Simulation summary

ωB97X-D3(BJ) gives gaseous Ge(hmds)(OH)⁺ (doublet, cation of: (bis(trimethylsilyl)amido)(hydroxo)germanium) a Hirshfeld charge on the Ge atom of 0.50 e, a Hirshfeld charge on the bis(trimethylsilyl)amido ligand of 0.60 e, a Hirshfeld charge on the hydroxo ligand of -0.10 e, a Hirshfeld spin population on the Ge atom of 0.07, a Hirshfeld spin population on the bis(trimethylsilyl)amido ligand of 0.90 and a Hirshfeld spin population on the hydroxo ligand of 0.04.

DFT-PBEsol gives a free-standing 1.13 nm thick (111) film of Pt in Fm-3m (5 atomic layers, with 7.5 F atoms/nm² adsorbed in an ordered layer on the top face, 300 K, current along [10-1], by projection on atomic spheres) a share of the ballistic conductance (on the adsorbed F) of 1.1 %, a share of the ballistic conductance (layer 1 from the top) of 16.6 %, a share of the ballistic conductance (layer 2 from the top) of 21.0 %, a share of the ballistic conductance (layer 3 from the top) of 21.0 %, a share of the ballistic conductance (layer 4 from the top) of 22.0 % and a share of the ballistic conductance (layer 5 from the top) of 18.2 %.

ωB97X-D3(BJ) gives gas-phase GeH4 activation by RhH(CO)3 through oxidative addition to yield RhH2(GeH3)(CO)3 a reaction entropy at 298 K and 1 bar of -145.9 J/(mol K) and a zero-point contribution to the reaction enthalpy of 9.5 kJ/mol.

r2SCAN+rVV10 predicts that the reaction H2 → H* + H* (dissociative adsorption) on uncovered InAs(110) surface (1.57 nm² surface cell) (remark: this method missed its lab check on barriers) has an activation barrier (from the adsorbed state) of 1.49 eV, a transition-state energy (relative to the separated reactants) of 1.41 eV, a reverse barrier of 0.98 eV and an overall barrier (largest rise from any state to a later one) of 1.49 eV.